| compound | symmetry | method | minimum optical phonon frequency ω_min at the Γ point (imaginary modes negative) [cm^-1] |
|---|---|---|---|
| ZnPd2Cu | #225 | r²SCAN | 158.1 |
| MgLaAg2 | R-3m | r²SCAN | 84.84 |